Computed values

[RPBE ΔSCF on r²SCAN+rVV10 geometries] clean Ru(0001) surface, Cl atom (in Cl2Si; bonded to Si, and to Ru of the surface) of reacted Si2Cl6 (split into ClSi (on Ru), 3 × Cl (on Ru) and Cl2Si (on Ru)), 0.99 nm⁻² coverage (remark: not checked against measurements; other products may be lower): Cl 2p3/2 BE shift (after adding the work function of the surface without adsorbates, reference: Cl attached to Si in Si₂Cl₆ vapor) = -2.40 eV
[PBEsol ΔSCF on r²SCAN+rVV10 geometries] (110) surface of molybdenum with a 2×1 superstructure of oxygen in threefold hollows at half-monolayer coverage, Cl atom (in Cl3Ti; bonded to Ti, and to Mo of the surface) of the adsorbed product of the step TiCl4 → TiCl3* + Cl*, 0.89 nm⁻² coverage (remark: not checked against measurements; the product may have lower forms): Cl 2p3/2 BE shift (after adding the work function of the surface without adsorbates, reference: Cl attached to Ti in TiCl₄ vapor) = -2.05 eV
[HSE06 ΔSCF on r²SCAN+rVV10 geometries] α-cristobalite SiO₂ (101) with silanol number αOH = 4.9 nm⁻² (single silanols), Cl atom (bonded to Ge; accepting an H bond from O; one of 2 alike) of intact adsorbed GeCl2, 0.61 nm⁻² coverage (remark: not checked against measurements): Cl 2p3/2 XPS chemical shift referenced to the Cl atom bonded to Ge in the free GeCl₂ molecule = -1.05 eV
[PBEsol ΔSCF on r²SCAN+rVV10 geometries] pristine (-111) facet of m-HfO₂, Cl atom (bonded to Zr, and to Hf of the surface; one of 2 alike) of intact adsorbed ZrCl4, 0.76 nm⁻² coverage (remark: not checked against measurements; partly dissociated, with a bond stretched by over 18%): Cl 2p3/2 XPS chemical shift referenced to the Cl atom bonded to Zr in the free ZrCl₄ molecule = -2.23 eV
[HSE06 ΔSCF on r²SCAN+rVV10 geometries] bare Si(100), with buckled dimers (p(2×2)), Cl atom (bonded to Si of the surface; one of 2 alike) of reacted Cl2 (split into 2 × Cl (on Si)), coverage 0.85 per nm² (remark: not checked against measurements; other products may be lower): Cl 2p3/2 binding energy shift relative to Cl bonded to Cl in gas-phase Cl₂ = -3.98 eV
[PBEsol ΔSCF on r²SCAN+rVV10 geometries] amorphous Al₂O₃ surface with F at an areal density of 7.2 atoms/nm², Cl atom (bonded to H, and to Al of the surface; donating an H bond to F) of intact adsorbed HCl, 0.90 nm⁻² coverage (remark: not checked against measurements; one small patch, and a learned potential made the glass; the surface is metastable, as it has a lower form; a bond of the surface opens): Cl 2p3/2 XPS chemical shift referenced to the Cl atom bonded to H in the free HCl molecule = -0.38 eV
[PBEsol ΔSCF on r²SCAN+rVV10 geometries] bare RuAl(110), Cl atom (bonded to W, and to Ru of the surface; one of 4 alike) of intact adsorbed WCl5, coverage 1.00 per nm² (remark: not checked against measurements; at best metastable, as a reacted form is lower): Cl 2p3/2 BE shift (after adding the work function of the surface without adsorbates, reference: Cl attached to H in HCl vapor) = -3.95 eV